Crystal; Space group; System; Theory; avg. 1NN radial relaxation around the defect (+ outward, − inward) [Å]; Maximum atomic displacement in the host lattice [Å]
CoNi2AgAl4; P4/mmm; neutral Co vacancy, 32-atom cell; DFT-r2SCAN; -0.065; 0.066
Ir3O8Ru; R-3, No. 148; neutral antisite ruthenium on the iridium sublattice (RuIr), periodic cell with 24 atoms; DFT-r2SCAN; -0.006; 0.010
ClO2SbSr; Cmcm, No. 63; neutral vacant antimony site (VSb), periodic cell with 30 atoms; DFT-r2SCAN; 0.275; 0.408
Ag2MgMnO4; P2/m, No. 10; neutral vacant manganese site (VMn), periodic cell with 32 atoms; DFT-r2SCAN; 0.352; 0.400
Ge3RuSr; P6_3/mmc, No. 194; neutral vacant germanium site (VGe), periodic cell with 30 atoms; DFT-r2SCAN; 0.188; 0.246
Ca3Pt6B2Si; C2/m; neutral Ca vacancy (20-fold site), 36-atom cell; DFT-r2SCAN; -0.033; 0.372
S3Ti2; P-31c, No. 163; neutral vacant titanium site (VTi) (site 1 of 3), periodic cell with 40 atoms; DFT-r2SCAN; 0.045; 0.116
As4Ga4In3P3; R3m, No. 160; neutral antisite indium on the gallium sublattice (InGa) (site 4 of 4), periodic cell with 42 atoms; DFT-r2SCAN; 0.133; 0.143
In4N3P; P3m1; neutral N vacancy (site 2 of 3), 32-atom cell; DFT-r2SCAN; -0.036; 0.145
Cd3Ga2GeO8; Cm; neutral Ga-on-Cd antisite (site 1 of 3), 28-atom cell; DFT-r2SCAN; -0.281; 0.625
O12Sr4TaTi3; Im-3m, No. 229; neutral vacant oxygen site (VO) (next to 2 Ti), periodic cell with 40 atoms; DFT-r2SCAN; 0.033; 0.058
La8P3Se5; R-3m, No. 166; neutral vacant selenium site (VSe) (site 3 of 3), periodic cell with 32 atoms; DFT-r2SCAN; 0.005; 0.038
Cr4GeSe8; F-43m, No. 216; neutral antisite germanium on the selenium sublattice (GeSe) (3-fold site), periodic cell with 26 atoms; DFT-PBEsol; -0.113; 0.145
Pd2Te3; R-3m; neutral Pd-on-Te antisite (3-fold site), 35-atom cell; DFT-r2SCAN; -0.375; 0.378
Pb4Se2SnTe3; Imm2, No. 44; neutral vacant selenium site (VSe) (site 1 of 2), periodic cell with 30 atoms; DFT-HSE06; -0.052; 0.396
TaMo2CrN2; P4mm; neutral Cr vacancy, 24-atom cell; DFT-r2SCAN; 0.100; 0.115